compound & system & theory & remark & adsorption energy before reaction (negative if bound) [eV] & reaction energy (from the separated reactants to the product) [eV] \\
\hline
H-terminated Ge(001)-(2×1) except at the reaction site & reaction SiHCl3(g) → SiHCl2* + Cl* (dissociative adsorption; SiHCl2 goes to the Ge atom and Cl to the Ga atom) at the two atoms of one dimer (bare Ge and bare Ga), 2.56 nm² slab cell & r2SCAN+rVV10 & not checked against measurements & -0.50 & -1.29 \\